Computed values

platinum ditelluride (PtTe2) (Pa-3) by PBEsol => bulk modulus 107 GPa